Computed values

r²SCAN+rVV10 run on Mn₂CrSe₆(20-1) slab in C2/m, outermost layer 3 Se, subsurface Mn₂Cr finished: surface energy = 0.18 J/m²
HSE06 run on tetragonal BiOCl in P4/nmm, N(O) finished: transition level above valence band (+3/+2) = 1.10 eV, transition level below conduction band (+3/+2) = 2.48 eV
r2SCAN run on WAs2 in C2/m, (20-1) surface, ending in As over As and W finished: surface energy = 0.57 J/m²
HSE06 run on Ca₂ZrO₄ in Pbam, Co(Zr) (remark: further charges may be stable) finished: transition level above valence band (+1/0) = 0.69 eV, transition level below conduction band (+1/0) = 4.77 eV, transition level above valence band (0/-1) = 1.16 eV, transition level below conduction band (0/-1) = 4.31 eV, transition level above valence band (-1/-2) = 2.69 eV, transition level below conduction band (-1/-2) = 2.78 eV
r2SCAN run on La₄Mg₇Ge₆(010) slab in C2/m, outermost layer La₄Mg₇Ge₆, subsurface La₄Mg₇Ge₆ finished: work function = 3.55 eV
r2SCAN run on BaTa2O6 in Pbam, neutral Ta vacancy, Ta-rich finished: formation energy = 15.24 eV
HSE06 run on MgTa2O6 in Pbcn, F on O's site, site 8d at 0.08 0.12 0.59 finished: transition level above valence band (+1/0) = 4.70 eV, transition level below conduction band (+1/0) = 1.06 eV, transition level above valence band (0/-1) = 4.76 eV, transition level below conduction band (0/-1) = 1.00 eV
r2SCAN run on W₁₇O₄₇(10-2) slab in P2/m, outermost layer O, subsurface O finished: surface energy = 0.77 J/m²
r²SCAN+rVV10 run on Y₆OsI₁₀(010) slab in P-1, outermost layer I, subsurface I and YI finished: calculated gap at face = 0.28 eV
HSE06 run on rutile GeO₂, N(O)–N(O) (remark: shallow levels aren't counted) finished: lowest stable charge = -2 e
r²SCAN+U+rVV10 run on NH4V(NH3)O(PO4) in P21, (100) surface, ending in H over H and H, from the bulk band edges finished: ionization energy = 4.56 eV
r2SCAN run on YRhPtSi2 in P4/nmm, (001) surface, ending in Si over 2 Rh and, on the other side, ending in Y over Pt finished: mean surface energy = 1.74 J/m², mean tensile surface stress averaged over directions = 0.2 N/m
r2SCAN run on Ag₃PSe₄ in Pmn2₁ finished: energy above hull = 2 meV/atom, cohesive energy = 2.92 eV/atom, density = 5.71 g/cm³
r²SCAN+rVV10 run on ordered Mg₀.₅Zn₀.₅Se(010) slab in Pmn2₁, outermost layer ZnSe, subsurface ZnSe and, on the other side, outermost layer MgSe, subsurface MgSe finished: mean surface energy = 0.55 J/m², filled surface states above valence top = 0.15 eV, mean tensile surface stress averaged over directions = 0.2 N/m
r²SCAN with HSE06 band edges run on Ba₃Lu₄O₉ in R32, Zr(Lu), 6c position, (x, y, z) = (0, 0, 0.28), growth chemical potentials minimizing the defect's E_form (remark: The perfect crystal gains by a distortion that a defect or a carrier set off in another calculation, so it is probably unstable at 0 K, and these numbers are for the undistorted form) finished: formation energy with Fermi level at valence band top (charge +1) = -3.51 eV, formation energy with Fermi level at valence band top (charge 0) = 0.69 eV
r²SCAN with HSE06 band edges run on FeAl₃ in P4₂/mnm, Ge(Al), 8j site at (0.34, 0.34, 0.26), most favorable growth conditions for the defect (remark: further charges may be stable) finished: formation energy with Fermi level at valence band top (charge +1) = -0.21 eV, formation energy with Fermi level at valence band top (charge 0) = 0.44 eV
r²SCAN+rVV10 with HSE06 band edges run on CsHoZnTe₃ in Cmcm, F(Te), at (0, 0.38, 0.56), Wyckoff 8f (remark: further charges may be stable; 4f levels left out) finished: transition level above valence band (+1/-1) = 1.35 eV, transition level below conduction band (+1/-1) = 0.73 eV
HSE06 run on HfO₂ in Pca2₁, Sr(Hf)–V(O) (remark: the host may rearrange around Sr_Hf–v_O(+2)) finished: transition level above valence band (+2/0) = 0.68 eV, transition level below conduction band (+2/0) = 5.41 eV
HSE06 run on Mg₂Si₂AsP₃ in C2, Pm(Mg) (remark: 4f levels left out) finished: transition level above valence band (+1/0) = 1.89 eV, transition level below conduction band (+1/0) = 0.04 eV
r²SCAN with HSE06 band edges run on BiBO3 in P21/c, Si on B's site finished: emission width at 300 K (hole capture at charge 0) = 0.74 eV
HSE06 run on wurtzite ZnO, Znᵢ (remark: further charges may be stable) finished: transition level above valence band (+2/+1) = 2.40 eV, transition level below conduction band (+2/+1) = 0.13 eV, transition level below conduction band (+1/0) = 0.03 eV
r2SCAN run on Sc₃As₂Te(10-10) slab in P6₃/mmc, outermost layer 0.5 Te (out of ScTe), subsurface Sc (out of ScAs), As (out of ScAs), ScTe₀.₅ (out of ScTe) and ScAs finished: surface energy = 0.91 J/m²
DD-RSH-CAM run on Mg₃WN₄ in Pmn2₁, Mg(W) finished: transition level above valence band (-2/-3) = 3.39 eV, transition level below conduction band (-2/-3) = 2.18 eV, transition level above valence band (-3/-4) = 4.67 eV, transition level below conduction band (-3/-4) = 0.90 eV
HSE06 run on BAs in F-43m, interstitial F (Fᵢ) diffusion, zinc-blende, 1- charge state finished: migration barrier (in all three dimensions) = 0.89 eV